DFT results

Compound, Case, Functional, Remark, Result
"hydroxylated α-Al2O3(0001), with 15.3 bridging OH per nm²", "band of the symmetric Si-C stretch of CH3 bonded to Si (one mode per cell) at the reacting site before the step O-H* + O-SiMe2(NMe2)* → (O)2SiMe2* + HNMe2 (earlier: SiMe2(NMe2)2 binds at O-H and loses NMe2 as HNMe2), 1.4 nm² cell", DFT-PBEsol, "not checked against measurements; rough, from few k-points", "absolute IR intensity A per cell (E ∥ surface, both directions summed) 120 km/mol"
amorphous SiO2 surface with 4.1 OH groups per nm², "band of the antisymmetric C-H stretch of CH3 bonded to N (the lower in wavenumber of 2 such; 2 modes per cell) at the reacting site before the step (O)2Hf(NEtMe)2* + H2O → (O)2Hf(NEtMe)(OH)* + HNEtMe (earlier: Hf(NEtMe)4 binds at O-H and loses NEtMe as HNEtMe, then the grafted group loses NEtMe as HNEtMe to another O-H), 1.5 nm² cell", rev-vdW-DF2, "not checked against measurements; one small patch, and a learned potential made the glass", per-cell infrared absorption intensity for light polarized normal to the surface 6.8 km/mol